Simulation summary

* ε-Hf3N2, face: (0 0 1), rich: N: r2SCAN surface energy of the most stable (001) termination in the N-rich limit 2.63 J/m², work function of the most stable (001) termination in the N-rich limit 4.62 eV